First-principles data

Q: What does r²SCAN+rVV10 give for P-6m2 WN(10-10) on P-1 HfZrO4(110) [baddeleyite (110)] (remark: this method failed a lab check: work of separation)?
A: The work of separation is 1.55 J/m^2.

Q: What does r²SCAN+rVV10 give for ML PtSe$_2$ in contact with PdBi$_2$?
A: The energy per unit area to separate the interface into unrelaxed slabs is 0.413 J/m^2, the monolayer–substrate separation is 3.181 Å, the work function Φ of the contact is 3.826 eV and the vacuum level shift on adding the 2D layer is 0.852 eV.

Task: estimate the r²SCAN+rVV10 with HSE06 band edges result for an α2-Ti$_3$Al(0001)/trigonal Sm$_2$O$_2$S(0001) Schottky contact (remark: this method failed a lab check: a barrier's change between two metals on one substrate; 4f levels left out).
Answer: φ$_{Bn}$ 0.55 eV and φ$_{Bp}$ 3.38 eV

Q: What does r²SCAN with hybrid band edges give for the amorphous La$_{0.9}$Ba$_{0.1}$O$_{1.45}$/4H-SiC interface (remark: a learned potential made the glass)?
A: The valence-edge offset (barrier for holes) is 1.708 eV.

Task: estimate the r2SCAN result for TiSb2 on c-BN(001).
Answer: γ$_{int}$ 3.88 J/m^2

Q: What does r²SCAN+rVV10 with dielectric-dependent hybrid r²SCAN band edges give for tetragonal AlGaAs$_2$(112) [zincblende (110)] covered by chalcopyrite MgGeAs$_2$(110), fit 2 (remark: not checked against measurements)?
A: The ΔE$_v$ (film relative to the substrate) is -0.06 eV and the ΔE$_c$ (film relative to the substrate) is -0.23 eV.

Task: estimate the r²SCAN+rVV10 result for rhombohedral Al$_2$O$_3$(0001) with a triclinic In$_4$Sn$_3$O$_{12}$(001) overlayer.
Answer: work of separation 1.86 J/m^2, shortest film–substrate distance 1.77 Å and interface dipole 0.42 eV

Task: estimate the r²SCAN+rVV10 result for zircon-type TaBO$_4$(110) with a monoclinic Ta$_2$O$_5$(110) overlayer.
Answer: work of separation 0.62 J/m^2, shortest film–substrate distance 2.12 Å and interface dipole 0.37 eV

Q: What does r²SCAN+rVV10 give for rutile IrO$_2$(100) with an orthorhombic YF$_3$(010) overlayer (remark: an idealized interface; this method failed its lab check)?
A: The static (relaxed-ion) inverse interfacial capacitance is 1.0 m²/F and the relaxed-ion interfacial contribution to the equivalent oxide thickness is 0.4 Å.

Task: estimate the r²SCAN+rVV10 with HSE06 band edges result for P63/mmc V2AlC(0001) on F-43m BAs(110) (remark: this method failed a lab check: a barrier's change between two metals on one substrate).
Answer: φ$_{Bn}$ 1.16 eV and φ$_{Bp}$ 0.59 eV

Task: estimate the r²SCAN+rVV10 result for tetragonal Ca$_4$As$_2$O(001) with a tetragonal Hf$_3$Ge$_2$(100) overlayer.
Answer: shortest film–substrate distance 2.67 Å and interface dipole 1.10 eV

Q: What does r²SCAN+rVV10 give for P-4m2 InGaP2(112) [zincblende (110)] on I-42d AgInS2(110), fit 2?
A: The work of separation is 1.44 J/m^2, the shortest cross-interface distance d$_{min}$ is 2.32 Å and the interface dipole is -0.27 eV.

Q: What does r²SCAN+rVV10 with HSE06 band edges give for a tetragonal WSi$_2$(001)/tetragonal BaS$_3$(001) Schottky contact (remark: this method failed a lab check: a barrier's change between two metals on one substrate)?
A: The φ$_{Bn}$ is 0.88 eV and the φ$_{Bp}$ is 1.57 eV.

Q: What does r²SCAN+rVV10 give for a film of Ir(111) on GeO$_2$(100) (rutile structure)?
A: The equilibrium interfacial distance d$_0$ is 2.01 Å.

Task: estimate the r²SCAN+rVV10 with HSE06 band edges result for tetragonal GeO$_2$(100) covered by cubic Hg$_3$S$_2$Cl$_2$(100).
Answer: ΔE$_v$ (film relative to the substrate) 1.40 eV and ΔE$_c$ (film relative to the substrate) 0.73 eV

Task: estimate the r²SCAN+rVV10 result for Imm2 Cu2GeTe3(010) on Amm2 BaTiO3(100).
Answer: shortest film–substrate distance 2.07 Å and interface dipole 2.09 eV